DFT results

Task: estimate the GGA-PBEsol result for NbCuSe₂ (space group #186).
Answer: computed band gap 0.0 eV

Task: estimate the HSE result for a (112̄0)-oriented surface of BaPtTeO₆ (space group #149) (t_film = 5.3 Å) (remark: doubtful: the cells may differ in a second way, such as a distortion that only some of them made, so their differences needn't come from the stated change).
Answer: computed band gap 1.6 eV

Task: estimate the r²SCAN result for Cu replacing Sn in BaCrSn₂F₈ (space group #2) (sublattice concentration 1/6).
Answer: net spin moment of the cell 11 μB and largest spin moment on one atom 3.135 μB

Q: What does OFR2 give for Ti₅Ni₆Al (space group #71)?
A: The density of states within about 0.4 eV of the Fermi level is 1.069 states/eV per atom.

Task: estimate the r²SCAN result for Ti replacing Hf in Hf₄Mn (space group #87) (sublattice concentration 1/20).
Answer: substitution energy 0.0 eV

Q: What does r²SCAN give for ordered Hg₀.₆Zn₀.₄S (space group #8)?
A: The hole mass (harmonic mean over directions) is 0.226 m_e.

Task: estimate the r²SCAN result for Cl replacing O in CaOF (space group #12) (sublattice concentration 1/8).
Answer: net spin moment of the cell 1 μB and largest spin moment on one atom 0.755 μB

Q: What does r2SCANh give for Br replacing B (5-fold site) in MgB₄ (space group #62) (sublattice concentration 1/32)?
A: The computed widest gap near the Fermi level is 1.127 eV and the computed gap between filled and empty levels is 1.127 eV.

Task: estimate the r2SCAN+SOC result for a (001)-oriented surface of Ta₂Nb₂Ru (space group #139) (t_film = 16.3 Å).
Answer: work function 4.0 eV

Task: estimate the rVV10 result for ordered TaWS₀.₅Se₃.₅ (space group #6).
Answer: density of states within about 0.4 eV of the Fermi level 0.514 states/eV per atom

Q: What does HSE give for Br replacing Se in a sheet of ordered W₀.₅Mo₀.₅S₁.₅Se₀.₅ (sublattice concentration 1/6) (remark: doubtful)?
A: The work function is 4.0 eV.

Task: estimate the r²SCAN result for Cu replacing Pt (next to 4 Co and 8 Fe) in Fe₄CoPt₃ (space group #12) (sublattice concentration 1/12) (remark: doubtful: the cells may differ in a second way, such as a distortion that only some of them made, so their differences needn't come from the stated change).
Answer: lattice constant a 5.468 Å, lattice constant b 5.481 Å, lattice constant c 7.570 Å, mean distance from the doped site to its 12 nearest neighbours 2.603 Å and change in volume per atom -0.950 %